Task: estimate the GW (G0W0@r²SCAN) result for Mg₂Cd₄S₃Se₃ in #8.
Answer: theoretical energy band gap 1.41 eV

Q: What does DFT (PBEsol) give for SrZnPd₂Ga in #119?
A: The theoretical energy band gap is 0.00 eV.

Q: What does DFT-LDA give for CoNiCuGa₂ in #156?
A: The formation energy per atom is -0.15 eV/atom.

Q: What does WC give for RaAuTeF in #129?
A: The average electron effective mass is 0.31 m0.